DFT results

crystal & space group & case & functional & remark & core-level O 1s binding-energy shift (relative to the same site in the perfect crystal) [eV] & core-level O 1s binding-energy shift (relative to the mean over O's sites in the perfect crystal) [eV] \\
\hline
indium gallium zinc oxide & P2/m & silicon substitutional on gallium paired with a silicon substitutional on gallium, Ga and Zn ordered in rows, charge +2, atom: O with 1 Si at 1.63 Å and 2 Zn at 2.00 Å, 1.6 Å from the defect & HSE06 ΔSCF on r²SCAN geometries & such values missed their lab check & 1.20 & 1.27 \\